Crystal  System  Method  Remark  Result
GaP (F-43m) with Be on 3.12% of the Ga sites (7.7×10²⁰ cm⁻³)  periodic array of neutral dopants, at the undoped r2SCAN lattice, no spin-orbit coupling  TASK on r2SCAN geometries  not checked against measurements  doped-to-undoped band velocity ratio at the Fermi surface, corrected for supercell band folding 0.99; unfolded spectral weight at the Fermi level 99 %; relative Be weight in the band's Fermi-surface states 0.7 %; projected weight of the undoped band on the atom to be replaced, at the Fermi surface 0.8 %
clean Au(111)  ordered monolayer of the phosphonic acid C4H11O3P (R-PO(OH)2 → RPO3* + H2, R = butyl)  r2SCAN+rVV10 on rev-vdW-DF2 geometries  not checked against measurements; without the herringbone reconstruction; a small difference, which magnifies errors  differential reaction energy per molecule from 3.43 to 3.92 molecules/nm² (negative = favorable) 1.6 eV; differential reaction energy per molecule from 3.92 to 4.58 molecules/nm² (negative = favorable) 1.4 eV